DFT results

| Crystal | Case | Functional | Remark | ¹⁷O quadrupolar coupling constant C_Q [MHz] |
|---|---|---|---|---|
| low-density non-crystalline InGaZnO4 (mass density 5.24 g/cm³) | O atom (bonded to 2 In and 2 Zn; 3.62 Å from the defect) at an O vacancy (charge +2; the missing O was bonded to 1 In, 1 Ga and 1 Zn; nearest metals In at 2.3 Å, Zn at 2.4 Å, Ga at 2.8 Å, In at 3.1 Å and Ga at 3.4 Å) | HSE06 on r²SCAN geometries | such values missed their lab check; a learned potential made the glass | 4.27 |